Simulation summary

Crystal	Space group	Case	Method	Remark	Huang–Rhys factor S for relaxation in charge state +1 from the geometry of charge state +2
monoclinic HfO2	P21/c	interstitial H next to interstitial N, net spin 0 μB at charge +2 and 1 μB at charge +1, in a metastable form at charge +1	r2SCAN	a lower electronic state was found; one charge is never the lowest (negative U); one vibration describes it poorly; from an extrapolated curve; such values missed their lab check	61